DFT results

* MgAl2Te2Se2 (C2): r2SCAN+rVV10 Se 4p-band center vs. VBM (occupied states) -2.44 eV
* barium thorium sulfide (Ba2ThS4) (Pbam): r2SCAN+rVV10 S 3p-band center vs. VBM (occupied states) -1.17 eV
* Cu2 Ge1 Pb1 S4 (I-42m): DFT (r2SCAN) Ge 4s-band center vs. VBM (occupied states) -10.99 eV, occupation n_4p per Ge atom 2.2, occupation n_3p per S atom 4.7, S 3p-band center vs. VBM (occupied states) -3.92 eV
* rubidium thallium manganese bromide (RbTlMn2Br6) (C2/c): r2SCAN+U+rVV10 Mn 3d-band center vs. VBM (occupied states) -3.53 eV, occupation n_4p per Br atom 5.6, Br 4p-band center vs. VBM (occupied states) -2.14 eV
* CdSn3I6Br2 (C2/m): r2SCAN+rVV10 I 5p-band center vs. VBM (occupied states) -2.21 eV, occupation n_4p per Br atom 5.4, Br 4p-band center vs. VBM (occupied states) -2.75 eV
* cesium lithium gallium selenide (Cs2Li3GaSe4) (Ibam): r2SCAN+rVV10 Se 4p-band center vs. VBM (occupied states) -1.23 eV
* Cm4Se7S (P1): DFT (r2SCAN) S 3p-band center vs. VBM (occupied states) -3.12 eV
* Cl6 Cs2 H1 Tl1 (I4mm): r2SCAN+rVV10 H 1s-band center vs. VBM (occupied states) -5.56 eV, occupation n_3p per Cl atom 5.5, Cl 3p-band center vs. VBM (occupied states) -1.20 eV
* cesium sodium thallium iodide (Cs2NaTlI4) (P2/m): r2SCAN+rVV10 I 5p-band center vs. VBM (occupied states) -1.16 eV
* LiCdAsS4 (I-4): r2SCAN+rVV10 S 3p-band center vs. VBM (occupied states) -1.91 eV
* NaCuSnCl6 (P-31c): r2SCAN+rVV10 Cl 3p-band center vs. VBM (occupied states) -4.13 eV
* thallium praseodymium neodymium selenide (Tl3PrNd2Se6) (C2/m): r2SCAN+rVV10 Se 4p-band center vs. VBM (occupied states) -2.46 eV
* Ge2 S2 Te1 (Cc): r2SCAN+rVV10 Te 5p-band center vs. VBM (occupied states) -2.06 eV, occupation n_3p per S atom 4.4, S 3p-band center vs. VBM (occupied states) -2.89 eV
* RbCmSe2 (R-3m): r2SCAN+rVV10 Se 4p-band center vs. VBM (occupied states) -1.53 eV
* Co1 Ge2 La6 S14 (P3): DFT (r2SCAN) Ge 4s-band center vs. VBM (occupied states) -10.18 eV, occupation n_4p per Ge atom 2.2, occupation n_3p per S atom 4.7, S 3p-band center vs. VBM (occupied states) -2.23 eV
* Tl2Pb3UTe6 (C2/m): r2SCAN+rVV10 Te 5p-band center vs. VBM (occupied states) -2.07 eV
* RbSbCl6 (C2/c): r2SCAN+rVV10 Cl 3p-band center vs. VBM (occupied states) -1.38 eV
* Cs3Sn2I4Br3 (Imm2): r2SCAN+rVV10 I 5p-band center vs. VBM (occupied states) -2.77 eV, occupation n_4p per Br atom 5.5, Br 4p-band center vs. VBM (occupied states) -3.38 eV
* BaLa2Te4 (Pnma): r2SCAN+rVV10 Te 5s-band center vs. VBM (occupied states) -10.11 eV, occupation n_5p per Te atom 4.8, Te 5p-band center vs. VBM (occupied states) -1.77 eV
* As3 I7 S1 (Cm): r2SCAN+rVV10 I 5p-band center vs. VBM (occupied states) -1.69 eV
* Na2 Se2 Te1 Zr1 (C2/m): r2SCAN+rVV10 Se 4p-band center vs. VBM (occupied states) -2.42 eV
* Ba2Cu2USe5 (C2/m): r2SCAN+rVV10 U 5f-band center vs. VBM (occupied states) -0.84 eV, occupation n_4p per Se atom 4.9, Se 4p-band center vs. VBM (occupied states) -3.08 eV
* TlCo2SnCl8 (R-3): r2SCAN+U+rVV10 Sn 5s-band center vs. VBM (occupied states) -6.23 eV, occupation n_5p per Sn atom 1.6, occupation n_3p per Cl atom 5.5, Cl 3p-band center vs. VBM (occupied states) -3.28 eV
* silver gallium telluride (AgGaTe3) (C2/c): r2SCAN+rVV10 Te 5s-band center vs. VBM (occupied states) -11.52 eV, occupation n_5p per Te atom 4.2, Te 5p-band center vs. VBM (occupied states) -3.20 eV